* corundum-type Ti2O3(0001) slab, 6.9 Å thick: DFT (PBE) electron work function 3.15 eV; vs measured: Ti2O3 (R-3c): work function = 3.9 eV (single crystal, (10-12) face, UHV cleaved)
* AlGa2B3N6 (Cm): WC theoretical electronic band gap 2.93 eV
* Ge3N4, (0001) film, ~8 Å thick, outermost N replaced by Sb: RPBE valence band maximum below the vacuum level 4.82 eV
* LiGdSe2 (R-3m), (11-20) surface, 6.1 Å film: DFT (PBEsol) conduction band minimum below the vacuum level 3.91 eV
* Al3Ga2As4Sb (#8), zinc-for-aluminum substitution (next to 3 As and 1 Sb), 1-in-9 replacement: DFT (PBEsol) unit-cell parameter a 7.043 Å, b-axis lattice constant 4.069 Å, c-axis length 16.92 Å, ⟨dNN⟩ (dopant site, 4-fold coordination) 2.484 Å, change in average atomic volume -0.581 %
* Cu(001) slab (#225), 21.7 Å thick: rVV10 (remark: doubtful: it includes the strain energy of another functional's geometry) surface energy per unit area 1.64 J/m²; vs measured: Cu (Fm-3m): mean surface energy = 1.67 J/m²
* hafnium zirconium titanium nitride HfZrTiN3 (#156), vanadium-for-hafnium substitution, 1-in-4 replacement: r2SCAN meta-GGA unit-cell parameter a 3.137 Å, c-axis length 7.651 Å, ⟨dNN⟩ (dopant site, 6-fold coordination) 2.210 Å, change in average atomic volume -1.874 %
* GeSi3O8 (#65), neutral oxygen interstitial, 24-atom supercell: r2SCAN meta-GGA maximum displacement of a host atom from its unrelaxed position 0.682 Å
* KAgO (I4/mmm), Mn substituting for Ag, 1 in 12: DFT (PBEsol) total magnetization of the cell 4 μ_B
* Pb3S2Se(11-20) slab (#164), 4.3 Å thick: HSE06 hybrid DFT valence band maximum below the vacuum level 5.28 eV
* titanium tungsten molybdenum carbide TiWMoC2 (#160), neutral carbon monovacancy (next to 3 Mo and 3 W), 35-atom cell, μi = μi(pure element): r2SCAN meta-GGA defect formation energy -0.85 eV
* yttrium scandium aluminum oxide YScAl2O6 (#146): DFT-LDA unit-cell parameter a 5.142 Å, c-axis length 13.41 Å
* titanium tantalum nitride TiTa2N3 (#139), (001)-oriented surface, 6.5 Å thick: r2SCAN meta-GGA (remark: doubtful) electron work function 3.01 eV
* intermetallic TiNiAl2(100) slab (#139), 4.3 Å thick: r2SCAN meta-GGA electron work function 4.27 eV
* YIn2GaN4 (Cm), (010) surface, 8.9 Å film: DFT (PBE) valence band maximum below the vacuum level 4.41 eV
* antiferrodistortive TiSrO3, neutral titanium antisite on the strontium site, 40-atom cell, μi = μi(pure element): SevenNet-l3i5 (machine-learned potential) defect formation energy 3.61 eV
* GeCrTe3 (#148), sheet, layer count 1: r2SCAN+D3(BJ) conduction band minimum below the vacuum level 4.44 eV
* PbSrPI (#160), sheet, layer count 1: r2SCAN+rVV10 (remark: doubtful) valence band maximum below the vacuum level 6.37 eV
* Nb6BC3 (#5), neutral niobium monovacancy (site 4 of 4), 30-atom supercell: r2SCAN meta-GGA near-Fermi-level density of states (DOS, window half-width ≈ 0.4 eV) 0.377 states/eV per atom
* intermetallic FePtGa2(110) slab (#123), 10.5 Å thick: SevenNet-0 (machine-learned potential) surface energy per unit area 0.86 J/m²
* tantalum niobium vanadium nitride Ta2NbV3N6 (#174): DFT-LDA (remark: doubtful: it includes the strain energy of another functional's geometry) mixing enthalpy with respect to P-6 TaVN2 and P-6 NbVN2 -5.669 meV atom⁻¹
* Y2PCl3 (P4/mmm), neutral P vacancy, 24-atom cell, from the pure elements: SevenNet-0 (machine-learned potential) defect formation energy 2.17 eV
* sodium cerium yttrium selenide Na2CeYSe4 (#12): DFT (PBEsol) unit-cell parameter a 13.96 Å, b-axis lattice constant 4.164 Å, c-axis length 7.218 Å, volumetric mass density 4.748 g/cm3, ⟨dNN⟩ 2.900 Å, β (conventional cell) 99.95 °
* rocksalt SnP, bismuth-for-tin substitution, 1-in-16 replacement: AM05 (remark: doubtful: it includes the strain energy of another functional's geometry) substitution energy 0.35 eV